Relaxed structures from a DFT study of In on Si's site next to interstitial Ni in Si (Fd-3m)

They can include metastable forms and reference structures, such as a clean host or a free molecule. Learned potentials proposed many of the starting structures, and made any amorphous part.

A periodic cell (InNiSi215, net moment 1 μB), relaxed in HSE06:
217
Lattice="16.3327 0 0 0 0 16.3327 0 -16.3327 0" pbc="T T T"
Si 0.677 -15.653 0.679
Si 6.132 -15.65 0.692
Si 11.565 -15.649 0.694
Si 3.412 -12.926 0.694
Si 8.847 -12.926 0.68
Si 14.288 -12.926 0.694
Si 0.685 -10.19 0.7
Si 6.124 -10.206 0.681
Si 11.566 -10.208 0.68
Si 3.404 -7.483 0.679
Si 8.845 -7.485 0.681
Si 14.289 -7.493 0.692
Si 0.682 -4.765 0.677
Si 6.123 -4.765 0.679
Si 11.565 -4.772 0.694
Si 3.404 -2.043 0.677
Si 8.829 -2.045 0.7
Si 14.292 -2.037 0.679
Si 4.769 -14.29 2.049
Si 10.204 -14.283 2.046
Si 15.652 -14.292 2.044
Si 2.043 -11.567 2.047
Si 7.485 -11.567 2.041
Si 12.922 -11.565 2.046
Si 4.763 -8.845 2.041
Si 10.206 -8.846 2.041
Si 15.651 -8.84 2.049
Si 2.043 -6.124 2.04
Si 7.484 -6.124 2.041
Si 12.929 -6.13 2.049
Si 4.763 -3.404 2.04
Si 10.206 -3.404 2.047
Si 15.657 -3.401 2.037
Si 2.04 -0.685 2.037
Si 7.479 -0.679 2.049
Si 12.932 -0.68 2.044
Si 3.402 -15.653 3.398
Si 14.292 -15.653 3.404
Si 8.837 -15.649 3.394
Si 0.682 -12.93 3.403
Si 6.129 -12.927 3.407
Si 11.565 -12.926 3.406
Si 3.405 -10.206 3.404
Si 8.845 -10.206 3.403
Si 14.288 -10.198 3.394
Si 0.684 -7.488 3.398
Si 6.124 -7.485 3.403
Si 11.566 -7.49 3.407
Si 3.404 -4.765 3.401
Si 8.845 -4.765 3.404
Si 14.292 -4.763 3.398
Si 0.685 -2.046 3.402
Si 6.127 -2.045 3.398
Si 11.569 -2.042 3.403
Si 15.651 -11.55 4.744
Si 15.654 -6.135 4.748
Si 4.774 -0.682 4.748
Si 10.189 -0.679 4.743
Si 2.041 -14.295 4.763
Si 7.489 -14.289 4.765
Si 12.928 -14.288 4.76
Si 4.765 -11.568 4.764
Si 10.205 -11.566 4.765
Si 2.044 -8.845 4.763
Si 7.485 -8.846 4.764
Si 12.928 -8.85 4.765
Si 4.764 -6.125 4.763
Si 10.207 -6.125 4.764
Si 2.046 -3.407 4.763
Si 7.484 -3.405 4.763
Si 12.935 -3.402 4.763
Si 15.656 -0.684 4.759
Si 0.685 -15.661 6.122
Si 6.125 -15.652 6.117
Si 11.543 -15.655 6.094
Si 3.405 -12.933 6.121
Si 8.846 -12.925 6.127
Si 14.294 -12.904 6.094
Si 0.682 -10.207 6.12
Si 6.124 -10.207 6.124
Si 11.564 -10.207 6.127
Si 3.404 -7.486 6.124
Si 8.847 -7.484 6.124
Si 14.291 -7.486 6.117
Si 0.679 -4.786 6.103
Si 6.125 -4.765 6.124
Si 11.572 -4.766 6.121
Si 3.425 -2.04 6.103
Si 8.846 -2.043 6.12
Si 14.3 -2.046 6.122
Si 15.648 -14.259 7.435
Si 12.898 -0.676 7.435
Si 4.767 -14.294 7.482
Si 10.206 -14.292 7.483
Si 2.044 -11.57 7.481
Si 7.483 -11.567 7.486
Si 12.931 -11.567 7.483
Si 4.764 -8.846 7.485
Si 10.206 -8.844 7.486
Si 15.655 -8.844 7.478
Si 2.045 -6.127 7.484
Si 7.486 -6.125 7.485
Si 12.933 -6.128 7.482
Si 4.766 -3.406 7.484
Si 10.209 -3.405 7.481
Si 15.67 -3.428 7.46
Si 2.067 -0.699 7.46
Si 7.483 -0.683 7.478
Si 14.208 -15.569 8.714
Si 3.409 -15.66 8.837
Si 8.841 -15.65 8.837
Si 0.692 -12.947 8.833
Si 6.124 -12.929 8.846
Si 3.405 -10.209 8.845
Si 8.832 -10.193 8.845
Si 14.289 -10.201 8.837
Si 0.683 -7.489 8.845
Si 6.13 -7.491 8.845
Si 11.568 -7.485 8.846
Si 8.848 -4.766 8.845
Si 14.299 -4.77 8.837
Si 0.761 -2.122 8.77
Si 11.586 -2.052 8.833
Si 6.128 -2.044 8.845
Si 11.518 -12.878 8.855
Si 3.425 -4.786 8.85
Si 12.903 -14.264 10.127
Si 2.097 -14.258 10.204
Si 7.484 -14.292 10.207
Si 15.668 -11.568 10.171
Si 4.783 -11.549 10.209
Si 10.176 -11.537 10.223
Si 2.043 -8.851 10.207
Si 7.481 -8.842 10.21
Si 12.931 -8.845 10.207
Si 4.778 -6.139 10.207
Si 10.188 -6.143 10.209
Si 15.654 -6.129 10.204
Si 12.897 -3.458 10.204
Si 2.068 -3.429 10.192
Si 7.49 -3.403 10.207
Si 4.768 -0.682 10.204
Si 10.207 -0.696 10.171
In 15.636 -0.664 10.226
Si 6.124 -15.652 11.568
Si 11.521 -15.684 11.584
Si 0.816 -15.555 11.648
Si 3.433 -12.905 11.566
Si 8.835 -12.927 11.572
Si 14.323 -12.882 11.584
Si 0.677 -10.213 11.568
Si 6.132 -10.197 11.571
Si 11.566 -10.196 11.572
Si 3.403 -7.488 11.569
Si 8.836 -7.493 11.571
Si 14.291 -7.485 11.568
Si 0.681 -4.764 11.561
Si 6.127 -4.764 11.569
Si 11.544 -4.794 11.566
Si 14.194 -2.177 11.648
Si 3.403 -2.042 11.561
Si 8.852 -2.038 11.568
Ni 13.854 -15.215 12.048
Si 4.769 -14.288 12.932
Si 10.196 -14.287 12.936
Si 2.044 -11.568 12.93
Si 7.481 -11.565 12.935
Si 12.926 -11.557 12.936
Si 4.763 -8.845 12.931
Si 10.204 -8.842 12.935
Si 15.652 -8.846 12.928
Si 2.039 -6.124 12.925
Si 7.484 -6.124 12.931
Si 12.928 -6.129 12.932
Si 4.763 -3.4 12.925
Si 10.207 -3.405 12.93
Si 7.485 -0.68 12.928
Si 15.777 -14.204 12.95
Si 15.641 -3.448 12.959
Si 12.843 -0.805 12.95
Si 2.087 -0.669 12.959
Si 3.435 -15.655 14.318
Si 8.834 -15.649 14.296
Si 14.283 -15.643 14.307
Si 6.123 -12.927 14.295
Si 11.569 -12.93 14.288
Si 3.403 -10.205 14.294
Si 8.846 -10.207 14.292
Si 14.288 -10.195 14.296
Si 0.682 -7.487 14.291
Si 6.123 -7.484 14.293
Si 11.566 -7.484 14.295
Si 3.402 -4.763 14.286
Si 8.844 -4.764 14.294
Si 14.294 -4.796 14.318
Si 0.686 -2.047 14.269
Si 6.126 -2.042 14.291
Si 0.703 -12.87 14.382
Si 11.509 -2.064 14.382
Si 2.04 -3.401 15.646
Si 15.662 -0.69 15.632
Si 2.06 -14.296 15.673
Si 7.481 -14.286 15.658
Si 12.923 -14.283 15.661
Si 4.762 -11.567 15.654
Si 10.207 -11.568 15.65
Si 15.636 -11.532 15.692
Si 2.042 -8.844 15.653
Si 7.485 -8.845 15.653
Si 12.925 -8.842 15.658
Si 4.762 -6.122 15.65
Si 10.206 -6.123 15.654
Si 15.652 -6.145 15.671
Si 7.483 -3.403 15.653
Si 12.935 -3.421 15.673
Si 4.784 -0.68 15.671
Si 10.171 -0.664 15.692
